compound  case  functional  WBI for Ti–O (ligand alcohol donor)  Wiberg bond order, Ti–carboxyl O (minimum)  greatest Wiberg BO of any Ti–O(carboxy) bond  WBI(Ti–OH)  smallest Ti–O(water) Wiberg bond index (WBI)  max Wiberg BO for Ti–aqua bonds
[Ti(C$_6$H$_6$O$_7$)(OH)(H$_2$O)$_2$]+ in aqueous media  distorted octahedral, singlet, ligand bound by 1 alcohol O and 2 carboxyl O, protonated at carboxyl O ×2; ligand, in any protonation state: citrate  ωB97M-V/SMD//B3LYP-D4 with no outer waters  1.03  0.27  0.59  1.15  0.34  0.38